pristine amorphous HfO2, tetrakis(dimethylamido)hafnium adsorbed on a full inhibitor layer of butanethiol (bound by BuSH → C4H9S* + H*; 0.8 per nm²), simulation cell cross-section 1.19 nm² | rev-vdW-DF2//r2SCAN+rVV10 (remark: not checked against measurements; one patch of a glass that a learned potential made) | molecular adsorption energy (negative if bound) -2.65 eV